PET-OMAD-S (machine-learned potential) predicts that Va_Ru⁰ in RuWNbTi (space group Pmmm, #47) (32-site supercell, all Δμ = 0 relative to the elemental phases) has a formation enthalpy of 2.95 eV. HSE predicts that a neutral Pt-on-Ni antisite (site 5 of 6) in Pt5Ni6 (space group P1) (33-atom cell, Ni-rich) (remark: doubtful: it includes the strain energy of another functional's geometry) has a formation enthalpy of 0.89 eV. SevenNet-l3i5 (machine-learned potential) gives Ti_Zr⁰ (site 2 of 2) in CrTi₂Zr₂N₅ (space group R3m, #160) (40-site supercell, all Δμ = 0 relative to the elemental phases) a formation enthalpy of -0.37 eV. GGA-PBEsol predicts that Va_As⁰ (site 3 of 3) in Cu₃AgLa₂As₄ (space group P4̄m2, #115) (30-site supercell, all Δμ = 0 relative to the elemental phases) has a formation enthalpy of 2.13 eV. GGA-PBEsol gives Va_Ni⁰ (site 3 of 3) in Ni₇Mo (space group P6̄m2, #187) (Mo-rich environment, 24 atoms per supercell) a formation enthalpy of 1.82 eV. r2SCAN-L gives Se_Y⁰ (next to 3 S and 3 Se) in Y₆Se₂S₃ (space group P1̄, #2) (33-site supercell, all Δμ = 0 relative to the elemental phases) (remark: doubtful: it includes the strain energy of another functional's geometry) a formation enthalpy of 2.22 eV. r2SCAN+D4 gives a neutral In vacancy (site 1 of 4) in In4S3Se3 (space group Cm) (30-atom cell, from the pure elements) (remark: doubtful: it includes the strain energy of another functional's geometry) a formation enthalpy of 4.14 eV. DFT-LDA gives Mg_Cu⁰ in Ga₂Cu₂ScMg (space group P3̄m1, #164) (36-site supercell, all Δμ = 0 relative to the elemental phases) (remark: doubtful: it includes the strain energy of another functional's geometry) a formation enthalpy of 0.42 eV. GGA-PBEsol predicts that Va_S⁰ (site 8 of 8) in a sheet of ordered Hf₀.₂₅Zr₀.₅Ti₀.₂₅S₂ (36-site supercell, all Δμ = 0 relative to the elemental phases) (remark: doubtful) has a formation enthalpy of 2.50 eV. GGA-PBEsol gives Va_B⁰ in Al₂InBP₄ (space group R3m, #160) (32-site supercell, all Δμ = 0 relative to the elemental phases) (remark: doubtful) a formation enthalpy of 1.00 eV. GGA-PBEsol predicts that Ti_Ge⁰ (5-fold site) in ordered Zr₀.₅Ti₀.₅GeO₄ (space group Cm, #8) (36-site supercell, all Δμ = 0 relative to the elemental phases) has a formation enthalpy of -4.62 eV. PET-OMAD-S (machine-learned potential) gives Va_Y⁰ in GaPd₅Y (space group P4/mmm, #123) (28-site supercell, all Δμ = 0 relative to the elemental phases) a formation enthalpy of 5.33 eV.